{"compound": "a-InGaZnO4 at a low density of 5.53 g/cm³", "system": "Ga atom (bonded to 4 O at 1.83 to 1.93 Å), undefected host, quenched structure no. 5", "method": "r²SCAN", "remark": "such values missed their lab check; a learned potential made the glass", "⁷¹Ga C_Q [MHz]": 14.8, "EFG asymmetry parameter η": 0.53}
{"compound": "Cu2O", "space_group": "Pn-3m", "system": "Cl on O's site next to a vacancy of O, charge -1", "method": "r²SCAN", "remark": "such values missed their lab check, which had only other elements", "Cu 2p XPS binding energy shift from the pristine host (initial-state approximation, one atom 1.1 Å away from the defect center) [eV]": -0.55, "Cu 2p XPS binding energy shift from the pristine host (initial-state approximation, one atom 2.9 Å away from the defect center) [eV]": -0.60, "copper 2p initial-state chemical shift in binding energy, referenced to the perfect lattice and averaged over the 2 atoms in the lower-valued of 2 distinct sets lying 3.0 Å from the centre of the defect [eV]": -0.61, "mean Cu 2p BE shift vs. defect-free bulk in the initial-state approximation (2 atoms 3.0 Å from the defect centre, higher-valued of 2 groups at this distance) [eV]": -0.20, "copper 2p initial-state chemical shift in binding energy, referenced to the perfect lattice and averaged over the 2 atoms in the lower-valued of 2 distinct sets lying 3.2 Å from the centre of the defect [eV]": -0.95, "mean Cu 2p BE shift vs. defect-free bulk in the initial-state approximation (2 atoms 3.2 Å from the defect centre, higher-valued of 2 groups at this distance) [eV]": -0.32}
{"compound": "cubic Pt", "space_group": "Fm-3m", "system": "Pd_Pt at the (111) CTB", "method": "r²SCAN", "remark": "not checked against measurements", "ΔE_seg (site adjacent to the fault plane, nearest position, negative = segregation favored) [eV]": 0.002, "E_seg at the most stable site near the fault, negative for binding [eV]": -0.012}
{"compound": "EtNH2 adsorbed on bare α-Al2O3(0001)", "system": "undissociated, 0.73 molecules/nm²", "method": "r2SCAN+rVV10", "net Bader charge of the adsorbate [e]": 0.03, "adsorption-induced vacuum level shift [eV]": -0.75}
{"compound": "hydrogen interstitial defect in amorphous In-Ga-Zn oxide of metal composition In:Ga:Zn = 2:1:3", "system": "averaged across sites, EF at the CBM, relative to half the H2 energy", "method": "HSE06 (relaxed in HSE06)", "remark": "a learned potential made the glass; not checked against measurements", "formation energy at charge +1 [eV]": -0.77, "ΔEf for q = -1, considering only hydridic H for q = -1 [eV]": 1.18}
{"compound": "CuAl2", "space_group": "I4/mcm", "system": "randomly placed Cu atoms on Al sites, 2.9 per 100 lattice sites, or 4% of the Al sites", "method": "GGA-PBEsol", "mass per unit volume [g/cm^3]": 4.66, "ΔV/V0 vs. the defect-free crystal with equal site count (uncertainty ≥ 0.5 percentage points) [%]": -1.1}
{"compound": "perovskite SrTiO3 with 3 Ca for Sr in 8 formula units", "system": "one quasi-random cell, stress-free, space group Pm, pseudocubic axes a ≤ b ≤ c, single domain at 0 K and fixed strain", "method": "GGA-PBEsol", "remark": "the same calculation in r2SCAN+rVV10 missed its lab check; the perovskite cell's tilts and polarity may come from its cation order; a very soft mode makes the permittivity uncertain along one axis; the cell is polar, so this may be a frozen ferroelectric's response; omits the quantum motion that keeps real SrTiO3 non-polar", "lowest principal static dielectric constant": 85.9, "intermediate principal value of the static permittivity tensor": 192, "static dielectric constant κ along the highest-permittivity principal axis": 700}
{"compound": "B- and P-doped silica glass with B:P:Si = 3:2:14 (simulated as Si28B6P4O75)", "system": "reaction Si-O + H2 → Si-H + H-O of one molecule with one Si-O bond, minimum encountered when sampling such bonds", "method": "r2SCAN+rVV10", "remark": "this method missed its lab check on reaction energies; the glass is a bond-switching model; includes a lasting rearrangement of the glass", "reaction energy ΔE referenced to the isolated molecule and the bare glass, negative if favorable [eV]": 0.49}
{"compound": "OH-terminated α-cristobalite SiO2(101) bearing 4.9 single Si–OH groups per square nanometer", "system": "Cl atom (in CH3Cl2HfO; bonded to Hf; Cl-Hf 2.39 Å) of the adsorbed product of the step O-HfCl3* + MeOH → O-HfCl2(OMe)* + HCl (earlier: HfCl4 binds at O-H and loses Cl as HCl), 0.61 nm⁻² coverage", "method": "r2SCAN on r2SCAN+rVV10 geometries", "remark": "the product may have lower forms", "net Bader charge of the chlorine atom in the ground state [e]": -0.66, "Bader atomic charge q(Cl) in the core-hole final state, hole charge counted [e]": 0.09, "adsorbate Bader electron gain in the core-hole state (overstates charge transfer)": 0.14}
{"compound": "bare Mo(110)", "system": "reaction MoO2Cl2 → MoO2Cl* + Cl* at a full inhibitor layer of HCOOH (bound by HCOOH → CHO2* + ½ H2; 7.2 per nm²), less one molecule per cell,, 1.54 nm² cell, gas at 10 Pa", "method": "transition-state theory on r2SCAN+rVV10", "remark": "not checked against measurements; the product can fall back, so it assumes a further step that takes 1 s; with estimated vibrations", "log10 of the net rate per site in s⁻¹ at 250 °C, ignoring competing reactions": -8.0, "log10 of the net rate per site in s⁻¹ at 400 °C, ignoring competing reactions": -6.2, "log10 of the net rate per site in s⁻¹ at 550 °C, ignoring competing reactions": -6.2}
{"compound": "β-Si3N4(0001) with 6.0 NH2 and 6.0 NH per nm²", "system": "O atom (in C6H15O3Si; bonded to C and Si; accepting an H bond from N; one of 3 alike) of the adsorbed product of the step N-H* + Si(OEt)4 → N-Si(OEt)3* + EtOH, coverage 0.67 per nm²", "method": "r2SCAN ΔSCF on r2SCAN+rVV10 geometries", "remark": "not checked against measurements; the product may have lower forms", "O 1s XPS chemical shift with respect to gaseous tetraethyl orthosilicate (O bonded to C and Si) [eV]": -1.21, "initial-state part of the O 1s shift (relative to O bonded to C and Si in gaseous Si(OEt)4) [eV]": -0.26, "final-state (screening) part of the O 1s shift (relative to O bonded to C and Si in gaseous Si(OEt)4) [eV]": -0.95}
{"compound": "reaction HiPr-amd* → iPr-amd* + H* on Cu(111)", "system": "HiPr-amd: N,N'-diisopropylacetamidine, iPr-amd: N,N'-diisopropylacetamidinate", "method": "rev-vdW-DF2", "N-H bond length in the transition state (breaking bond) [Å]": 1.54, "ν‡ (magnitude of the imaginary frequency, fixed slab) [cm^-1]": 1112, "net adsorbate charge at the transition state from Bader analysis [e]": -0.34, "zero-point energy correction to the forward activation energy [eV]": -0.21}
{"compound": "phosphorus at the (11-23)[1-100] symmetric tilt grain boundary in hcp ruthenium", "system": "solute coverage of one atom per 0.83 nm²", "method": "r²SCAN", "remark": "only its sign was checked against measurements; the host has moments that may be an artifact", "Rice-Wang ΔW_sep per solute, no solute migration to a better surface site after cleavage (< 0 embrittling) [eV]": -1.61, "solute-induced change in work of separation, without solute migration to a more stable surface site [J m-2]": -0.31}
{"compound": "dissociative electron capture by gaseous ReF6 to give ReF5⁻ and atomic fluorine", "method": "CCSD(T)//ωB97X-D3(BJ)", "remark": "not checked against measurements; some of this molecule's thresholds have a large triples correction", "thermochemical threshold at 0 K [eV]": 0.44}
{"compound": "clean GaN(11-20)", "system": "reaction Ge (adatom) + Ga (top layer) → Ge (top layer) + Ga (adatom) (an adatom's exchange into the top layer), 1.14 nm² cell", "method": "ωB97M-V//r2SCAN+rVV10", "remark": "not checked against measurements", "reaction energy, E(products) − E(reactants) [eV]": -0.56}
{"compound": "an adatom of Cl on free-standing monolayer PdS2 (pentagonal)", "method": "dielectric-dependent range-separated hybrid r2SCAN", "preferred charge state when the Fermi level lies at the middle of the band gap [e]": 0.00, "upper end of the range of stable charges [e]": 1, "most negative thermodynamically stable charge [e]": -1}